compound & system & theory & remark & charge state with minimum formation energy at the GaAs VBM [e] & charge state with the lowest formation energy for E$_{F}$ at the CBM of GaAs [e] \\
\hline
normal As–As bond plus one extra O atom near the interface of Al$_{2}$O$_{3}$ with As-terminated GaAs(001) & 1.0 Å below the upper Al$_{2}$O$_{3}$/As-terminated GaAs(001) interface (interface 1), in the GaAs & HISS & one site in one model; shallow levels aren't counted; the passivant doesn't stay bonded at the defect; the defect moves or rebonds away from this site; includes a wider rearrangement of the stack & 0.00 & -2 \\